First-principles data

G0W0 from r2SCAN + r2SCAN relaxation energies gives a substitutional Ru impurity in C (Fd-3m) (remark: less sure for a partly filled d or f shell; the host's gap may be too narrow; not converged with the cell's size; not checked against measurements) a (+/0) CTL above the VBM of 0.54 eV and a (0/-) CTL above the VBM of 5.23 eV.

r2SCAN+rVV10 with spin–orbit coupling predicts that Zr vacancy (V_Zr) in an unsupported 1T-ZrS2 monolayer (remark: one charge is never the lowest in HSE06 (negative U); such values missed their lab check) has a (2+/+) CTL above the VBM of 0.15 eV, a (2+/+) CTL below the CBM of 1.35 eV, a CTL (+2/+1) w.r.t. vacuum of -6.61 eV, a (+/0) CTL above the VBM of -0.02 eV, a (+/0) CTL below the CBM of 1.51 eV and a CTL (+1/0) w.r.t. vacuum of -6.78 eV.

r2SCAN with HSE06 band edges gives Mg-site Hf in rutile MgF2 (remark: spin-orbit coupling matters here, and is left out; less sure for a partly filled d or f shell; the host's gap may be too narrow) a (+/0) CTL above the VBM of 8.38 eV, a (+/0) CTL below the CBM of 1.08 eV, a (0/-) CTL above the VBM of 8.97 eV and a (0/-) CTL below the CBM of 0.49 eV.

DFT-HSE06 predicts that Ti on Ga's site in wurtzite GaN (P63mc) (net spin 0 μB at charge +1 and 1 μB at charge 0) has a (+/0) CTL above the VBM of 2.96 eV and a (+/0) CTL below the CBM of 0.26 eV.

DD-RSH-CAM predicts that Pb-site Mo in tetragonal TiPbO3 (remark: less sure for a partly filled d or f shell) has a (4+/3+) CTL above the VBM of 0.95 eV, a (4+/3+) CTL below the CBM of 2.93 eV, a (3+/2+) CTL above the VBM of 1.78 eV and a (3+/2+) CTL below the CBM of 2.10 eV.

DD-RSH-CAM gives Ga-site Au in monoclinic Ga2O3 (at the 4i position with 6 O nearest neighbours at 2.00 Å on average) (remark: spin-orbit coupling matters here, and is left out; less sure for a partly filled d or f shell; the host's gap may be too wide) a (2+/+) CTL above the VBM of 2.15 eV, a (2+/+) CTL below the CBM of 3.59 eV, a (+/0) CTL above the VBM of 2.86 eV, a (+/0) CTL below the CBM of 2.88 eV, a (0/-) CTL above the VBM of 4.03 eV and a (0/-) CTL below the CBM of 1.72 eV.

DFT-HSE06 predicts that a B–vacancy defect pair (B_Ge–V_Si) in zinc-blende Si0.5Ge0.5 (chemically ordered alloy, total spin moment of 0 μ_B in the +1 charge state and 1 μ_B in the 0 charge state) has a (+/0) CTL above the VBM of 0.13 eV and a (+/0) CTL below the CBM of 0.96 eV.

G0W0 from r2SCAN + r2SCAN relaxation energies gives As on Cu's site in Cu2O (Pn-3m) (remark: spin-orbit coupling matters here, and is left out; a charge may not be stable; not converged with the cell's size; not checked against measurements) a (-/2-) CTL above the VBM of 1.66 eV.

G0W0 from r2SCAN + r2SCAN relaxation energies predicts that As in an interstitial position in baddeleyite (ZrO2) (remark: a lower state may be missing; an unsure finite-size correction; the host's gap may be too narrow; not converged with the cell's size; not checked against measurements) has a (5+/3+) CTL above the VBM of 1.21 eV.

DFT-HSE06 predicts that Cl on O's site in hexagonal La2O3 (P-3m1) (on the 1a site with 6 La + 6 O neighbours at a mean 2.94 Å) (remark: r2SCAN misplaces the host's 4f levels; a less sure level; may be too shallow; the host's gap may be too narrow; this method missed its lab check) has a (+/0) CTL above the VBM of 4.85 eV and a (+/0) CTL below the CBM of 0.43 eV.

DD-RSH-CAM predicts that B in an interstitial position in 2H-MoSe2 (remark: a lower state may be missing; this method missed its lab check) has a (+/0) CTL above the VBM of 0.43 eV, a (+/0) CTL below the CBM of 0.95 eV, a (0/-) CTL above the VBM of 0.71 eV and a (0/-) CTL below the CBM of 0.68 eV.

rev-vdW-DF2 predicts that Ni_W in free-standing monolayer 2H-WS2 (remark: such values missed their lab check) has a (+/0) CTL above the VBM of 0.15 eV, a (+/0) CTL below the CBM of 1.72 eV, a CTL (+1/0) w.r.t. vacuum of -5.78 eV, a (0/-) CTL above the VBM of 1.27 eV, a (0/-) CTL below the CBM of 0.59 eV and a CTL (0/-1) w.r.t. vacuum of -4.66 eV.